Simulation summary

## ZnAs<sub>2</sub>F<sub>8</sub> (C2/c, no. 15)
r2SCAN+rVV10 shifted to the HSE06 gap results
onset of direct absorption at 1 per μm: 6.56 eV
calculated onset above band gap: 0.13 eV
onset of direct absorption at 10 per μm: 6.81 eV
direct absorption at 589 nm: 0.00 per μm
efficiency of an ideal solar cell 0.5 μm thick by direct absorption: 0.0 %

## Y(SH)<sub>3</sub> (P6<sub>3</sub>/m, no. 176)
r2SCAN shifted to the HSE06 gap results
onset of direct absorption at 1 per μm: 4.13 eV
calculated onset above band gap: 0.91 eV
onset of direct absorption at 10 per μm: 4.59 eV
direct absorption at 589 nm: 0.00 per μm
efficiency of an ideal solar cell 0.5 μm thick by direct absorption: 0.1 %

## potassium zinc fluoride K<sub>3</sub>Zn<sub>2</sub>F<sub>7</sub> (I4/mmm, no. 139)
r2SCAN shifted to the HSE06 gap results
onset of direct absorption at 1 per μm: 8.25 eV
calculated onset above band gap: 1.62 eV
onset of direct absorption at 10 per μm: 8.61 eV
direct absorption at 589 nm: 0.00 per μm
efficiency of an ideal solar cell 0.5 μm thick by direct absorption: 0.0 %

## yttrium aluminum oxide Y<sub>4</sub>Al<sub>4</sub>O<sub>11</sub> (Pm, no. 6)
r2SCAN shifted to the HSE06 gap results
onset of direct absorption at 1 per μm: 2.89 eV
calculated onset above band gap: 0.08 eV
onset of direct absorption at 10 per μm: 3.02 eV
direct absorption at 589 nm: 0.00 per μm
efficiency of an ideal solar cell 0.5 μm thick by direct absorption: 5.7 %

## TaSbO<sub>4</sub> (Cmc2<sub>1</sub>, no. 36)
r2SCAN shifted to the HSE06 gap results
onset of direct absorption at 1 per μm: 4.22 eV
calculated onset above band gap: 0.31 eV
onset of direct absorption at 10 per μm: 4.51 eV
direct absorption at 589 nm: 0.00 per μm
efficiency of an ideal solar cell 0.5 μm thick by direct absorption: 0.0 %

## K2TlAl3F12 (R-3m)
r2SCAN shifted to the HSE06 gap results
onset of direct absorption at 1 per μm: 6.84 eV
calculated onset above band gap: 0.10 eV
onset of direct absorption at 10 per μm: 6.86 eV
direct absorption at 589 nm: 0.00 per μm
efficiency of an ideal solar cell 0.5 μm thick by direct absorption: 0.0 %

## C18H13AuFP (P-1)
r2SCAN+rVV10 shifted to the HSE06 gap results
onset of direct absorption at 1 per μm: 3.87 eV
calculated onset above band gap: 0.06 eV
onset of direct absorption at 10 per μm: 3.92 eV
direct absorption at 589 nm: 0.00 per μm
efficiency of an ideal solar cell 0.5 μm thick by direct absorption: 0.1 %

## YAuO2 (R-3m)
r2SCAN shifted to the HSE06 gap results
onset of direct absorption at 1 per μm: 3.61 eV
calculated onset above band gap: 0.00 eV
onset of direct absorption at 10 per μm: 3.70 eV
direct absorption at 589 nm: 0.00 per μm
efficiency of an ideal solar cell 0.5 μm thick by direct absorption: 0.8 %

## Cs2HgI4 (P21/m)
r2SCAN+rVV10 shifted to the HSE06 gap results
onset of direct absorption at 1 per μm: 2.85 eV
calculated onset above band gap: 0.02 eV
onset of direct absorption at 10 per μm: 3.35 eV
direct absorption at 589 nm: 0.00 per μm
efficiency of an ideal solar cell 0.5 μm thick by direct absorption: 6.3 %

## ZnSeO4 (Cmcm)
r2SCAN shifted to the HSE06 gap results
onset of direct absorption at 1 per μm: 4.96 eV
calculated onset above band gap: 0.72 eV
onset of direct absorption at 10 per μm: 5.78 eV
direct absorption at 589 nm: 0.00 per μm
efficiency of an ideal solar cell 0.5 μm thick by direct absorption: 0.0 %

## barium lanthanum copper oxide Ba<sub>4</sub>La<sub>2</sub>Cu<sub>2</sub>O<sub>9</sub> (P-4n2, no. 118)
r2SCAN shifted to the HSE06 gap results
onset of direct absorption at 1 per μm: 3.55 eV
calculated onset above band gap: 0.00 eV
onset of direct absorption at 10 per μm: 3.57 eV
direct absorption at 589 nm: 0.00 per μm
efficiency of an ideal solar cell 0.5 μm thick by direct absorption: 1.1 %

## aluminum tantalate (P2<sub>1</sub>/c, no. 14)
r2SCAN shifted to the HSE06 gap results
onset of direct absorption at 1 per μm: 4.16 eV
calculated onset above band gap: 0.16 eV
onset of direct absorption at 10 per μm: 5.40 eV
direct absorption at 589 nm: 0.00 per μm
efficiency of an ideal solar cell 0.5 μm thick by direct absorption: 0.0 %

## C<sub>8</sub>H<sub>12</sub>Ag<sub>2</sub>FeN<sub>4</sub>O<sub>2</sub>S<sub>2</sub> (P2<sub>1</sub>/c, no. 14)
r2SCAN+rVV10 shifted to the HSE06 gap results
onset of direct absorption at 1 per μm: 3.27 eV
calculated onset above band gap: 0.11 eV
onset of direct absorption at 10 per μm: 3.56 eV
direct absorption at 589 nm: 0.00 per μm
efficiency of an ideal solar cell 0.5 μm thick by direct absorption: 2.4 %

## C<sub>11</sub>H<sub>8</sub>Cl<sub>2</sub>CuN<sub>2</sub>O (P-1, no. 2)
r2SCAN+rVV10 shifted to the HSE06 gap results
onset of direct absorption at 1 per μm: 2.95 eV
calculated onset above band gap: 0.06 eV
onset of direct absorption at 10 per μm: 4.24 eV
direct absorption at 589 nm: 0.00 per μm
efficiency of an ideal solar cell 0.5 μm thick by direct absorption: 4.2 %

## NaB<sub>12</sub>CP (Ima2, no. 46)
r2SCAN shifted to the HSE06 gap results
onset of direct absorption at 1 per μm: 4.26 eV
calculated onset above band gap: 0.87 eV
onset of direct absorption at 10 per μm: 4.97 eV
direct absorption at 589 nm: 0.00 per μm
efficiency of an ideal solar cell 0.5 μm thick by direct absorption: 0.0 %

## tetragonal LaNdCu2O2S2 (P4mm)
r2SCAN shifted to the HSE06 gap results
remark: 4f levels left out
onset of direct absorption at 1 per μm: 2.92 eV
calculated onset above band gap: 0.05 eV
onset of direct absorption at 10 per μm: 3.61 eV
direct absorption at 589 nm: 0.00 per μm
efficiency of an ideal solar cell 0.5 μm thick by direct absorption: 5.5 %